Calculated properties

interstitial N atom beneath the Cu(100) surface, N coverage 5.1 atoms/nm² (3 per cell), most weakly bound atom at its most stable site 2.15–4.3 Å below the surface, the rest staying adsorbed / r2SCAN+rVV10 on rescaled rev-vdW-DF2 geometries (remark: the same calculation in rev-vdW-DF2 missed its lab check on pure metals; reference state: metastable, as a structure with two adatoms bonded lies lower) / E − E(N on surface) 1.19 eV
interstitial N atom beneath the Rh(100) surface, N coverage 10.4 atoms/nm² (6 per cell), most weakly bound atom at its most stable site 2.15–4.3 Å below the surface, the rest staying adsorbed / rev-vdW-DF2 (remark: this method missed its lab check on pure metals; reference state: metastable, as a structure with two adatoms bonded lies lower) / E − E(N on surface) 0.34 eV